{"compound": "BaSrZnAs2", "space_group": "Cmc21", "method": "r2SCAN+rVV10", "formation energy per atom [eV/atom]": -1.17}
{"compound": "SrGe₂I₆", "space_group": "C2/m, no. 12", "method": "r2SCAN+rVV10", "formation energy per atom [eV/atom]": -0.83}
{"compound": "Sc0.75Ta0.25CoGe", "space_group": "Pnma", "system": "random alloy", "method": "DFT (r2SCAN)", "formation energy per atom [eV/atom]": -0.59}
{"compound": "ScTi₂N₃", "space_group": "Immm, no. 71", "method": "DFT (r2SCAN)", "formation energy per atom [eV/atom]": -2.01}
{"compound": "LaY₄In₅", "space_group": "P4/mmm, no. 123", "method": "DFT (r2SCAN)", "formation energy per atom [eV/atom]": -0.61}
{"compound": "Cu2ZnSiSe3.583S0.417", "space_group": "Pmn21", "system": "random alloy", "method": "DFT (r2SCAN)", "formation energy per atom [eV/atom]": -0.51}
{"compound": "Zr₀.₇₅₈Sn₀.₂₄₂Se₂", "space_group": "P3̄m1, no. 164", "system": "random-alloy phase", "method": "r2SCAN+rVV10", "formation energy per atom [eV/atom]": -1.26}
{"compound": "Y₂.₁₆₇In₃.₈₃₃WO₁₂", "space_group": "R3̄, no. 148", "system": "random-alloy phase", "method": "DFT (r2SCAN)", "formation energy per atom [eV/atom]": -2.54}
{"compound": "WC-type ZrSe", "method": "DFT (r2SCAN)", "formation energy per atom [eV/atom]": -1.55}
{"compound": "Cu₀.₇₄₆Ir₀.₂₅₄", "space_group": "Fm3̄m, no. 225", "system": "random-alloy phase", "method": "DFT (r2SCAN)", "formation energy per atom [eV/atom]": 0.07}
{"compound": "As₀.₂₅Al₁.₇₅O₃", "space_group": "R3̄c, no. 167", "system": "random-alloy phase", "method": "DFT (r2SCAN)", "formation energy per atom [eV/atom]": -2.92}
{"compound": "Pd₅Al₃", "space_group": "Pbam, no. 55", "method": "DFT (r2SCAN)", "formation energy per atom [eV/atom]": -0.85}
{"compound": "ordered AgAlSe₁.₅S₀.₅", "space_group": "C2, no. 5", "method": "DFT (r2SCAN)", "formation energy per atom [eV/atom]": -0.78}
{"compound": "β-trigermanium tetranitride", "experimental value": "Ge3N4 (phase not stated): formation enthalpy -15.1 kcal/mol, or -0.0935 eV/atom (298 K)", "method": "DFT (r2SCAN)", "formation energy per atom [eV/atom]": -0.16}
{"compound": "silicon monophosphide (SiP)", "space_group": "C2/m, no. 12", "experimental value": "SiP (Cmc21): formation enthalpy -62 kJ/mol (298 K, relative to white phosphorus)", "method": "r2SCAN+rVV10", "formation energy per atom [eV/atom]": -0.17}
{"compound": "Sr₆CaZr(BO₃)₆", "space_group": "R3̄, no. 148", "method": "DFT (r2SCAN)", "formation energy per atom [eV/atom]": -3.13}
{"compound": "V0.222Cr0.778Si2", "space_group": "P6222", "system": "random alloy", "method": "DFT (r2SCAN)", "formation energy per atom [eV/atom]": -0.29}
{"compound": "Fe₀.₂₅Ga₀.₇₅As", "space_group": "F4̄3m, no. 216", "system": "random-alloy phase", "method": "DFT (r2SCAN)", "formation energy per atom [eV/atom]": -0.26}
{"compound": "Sr₄PtO₆", "space_group": "R3̄c, no. 167", "method": "DFT (r2SCAN)", "formation energy per atom [eV/atom]": -2.49}
{"compound": "CuIn0.9Sc0.1O2", "space_group": "R-3m", "system": "random alloy", "method": "DFT (r2SCAN)", "formation energy per atom [eV/atom]": -1.45}
{"compound": "NaPrSe₂", "space_group": "R3̄m, no. 166", "method": "r2SCAN+rVV10", "formation energy per atom [eV/atom]": -1.95}
{"compound": "ordered WSe₀.₅S₁.₅", "space_group": "Pm, no. 6", "method": "r2SCAN+rVV10", "formation energy per atom [eV/atom]": -0.84}
{"compound": "In₀.₁₁₁Ga₀.₈₈₉Sb", "space_group": "F4̄3m, no. 216", "system": "random-alloy phase", "method": "r2SCAN+rVV10", "formation energy per atom [eV/atom]": -0.20}
{"compound": "V0.75In1.25O3", "space_group": "C2/c", "system": "random alloy", "method": "r2SCAN+U", "formation energy per atom [eV/atom]": -2.10}
{"compound": "EuPt₂Si₂", "space_group": "P4/nmm, no. 129", "method": "DFT (r2SCAN)", "formation energy per atom [eV/atom]": -1.07}
{"compound": "Ag₂HfCl₆", "space_group": "P3̄1m, no. 162", "method": "r2SCAN+rVV10", "formation energy per atom [eV/atom]": -1.50}
{"compound": "chalcopyrite MgSnAs₂", "method": "r2SCAN+rVV10", "formation energy per atom [eV/atom]": -0.40}
{"compound": "V0.375Sn0.625O2", "space_group": "P42/mnm", "system": "random alloy", "method": "r2SCAN+U", "formation energy per atom [eV/atom]": -2.12}
{"compound": "Magnéli phase Ti₆O₁₁", "experimental value": "formation enthalpy -5248.1 kJ/mol (298 K)", "method": "r2SCAN+U", "formation energy per atom [eV/atom]": -3.26}
{"compound": "MgSiAs₁.₇₆₇P₀.₂₃₃", "space_group": "I4̄2d, no. 122", "system": "random-alloy phase", "method": "DFT (r2SCAN)", "formation energy per atom [eV/atom]": -0.43}
{"compound": "monoclinic lanthanum disulphide", "experimental value": "LaS2 (phase not stated): formation enthalpy -2.265 eV/atom (298 K)", "method": "DFT (r2SCAN)", "formation energy per atom [eV/atom]": -2.15}
{"compound": "Ba0.5Ca1.5CuO3", "space_group": "Immm", "system": "random alloy", "method": "DFT (r2SCAN)", "formation energy per atom [eV/atom]": -2.31}